First-principles data

r2SCAN+rVV10 with HSE06 band edges gives the NiSi2(111)/1L PbI2 junction (remark: this method failed a lab check: a barrier's change between two contacts, against spectra) a hole barrier of 2.36 eV.